Simulation summary

formula & space group & theory & bulk elastic modulus [GPa] & observed \\
\hline
CsPd2As2 & C2/m, No. 12 & GGA-PBEsol & 36 & - \\
Ta & Im-3m, No. 229 & r2SCAN meta-GGA & 203 & bulk modulus 200 GPa (300 K) \\
Zr3Ir2C2 & R-3m & r2SCAN meta-GGA & 211 & - \\
Sr2V2AsO3 & P2/c, No. 13 & r2SCAN meta-GGA & 95 & - \\
K3Na2In4I9 & I4/mmm, No. 139 & r2SCAN+rVV10 & 16 & - \\
B2 PdCu & Pm-3m, No. 221 & r2SCAN meta-GGA & 174 & - \\
Y6Ge2SiS14 & P3, No. 143 & r2SCAN meta-GGA & 67 & - \\
ReO2(AsO4) & P-1 & r2SCAN+rVV10 & 35 & - \\
Tm3Fe5O12 & Ia-3d, No. 230 & r2SCAN+U+rVV10 & 178 & - \\
CuGa3O5 & P-6m2, No. 187 & r2SCAN+U+rVV10 & 200 & - \\
V5O4 & C2/m, No. 12 & r2SCAN meta-GGA & 172 & - \\
CsTi3Pb2Bi3 & P-3m1, No. 164 & r2SCAN+rVV10 & 28 & - \\
Zr2Ge2As & Amm2, No. 38 & r2SCAN meta-GGA & 109 & - \\
rock-salt ErSb & Fm-3m & r2SCAN meta-GGA & 67 & - \\
Y3SbO7 & Cmcm, No. 63 & r2SCAN meta-GGA & 170 & - \\
Ca3ZnO & Pm-3m & GGA-PBEsol & 51 & - \\
Ni2BeAl & Fm-3m, No. 225 & r2SCAN meta-GGA & 182 & - \\
CsMg2Au4 & P4/mmm, No. 123 & GGA-PBEsol & 39 & - \\
Zr3Co4Si4 & Immm, No. 71 & r2SCAN meta-GGA & 169 & - \\
Pd6PtAu2Cd9 & Cmmm & r2SCAN meta-GGA & 125 & - \\
Cs3SbO3 & P213, No. 198 & r2SCAN+rVV10 & 23 & - \\
CuMgSi2O6 & P21/c, No. 14 & r2SCAN meta-GGA & 103 & - \\
Ba3ZnO4 & R-3c, No. 167 & r2SCAN meta-GGA & 77 & - \\
Li2PdH2 & I4/mmm & r2SCAN meta-GGA & 48 & - \\
VSbI2 & P-3m1 & r2SCAN+rVV10 & 20 & - \\
BeAl35C26As & Cm, No. 8 & r2SCAN meta-GGA & 166 & - \\
CsAg2CdAlS4 & P2/c & r2SCAN+rVV10 & 16 & - \\
CsLaPd4Si4 & P4/mmm, No. 123 & r2SCAN meta-GGA & 45 & - \\
Ni2ZnSi & P4/mmm & r2SCAN meta-GGA & 180 & - \\
Cu2Au7 & P-31m, No. 162 & r2SCAN meta-GGA & 153 & - \\
Pb3BiRhIr3O14 & R-3m, No. 166 & r2SCAN meta-GGA & 175 & - \\
FeCoH & P2/m, No. 10 & r2SCAN meta-GGA & 66 & - \\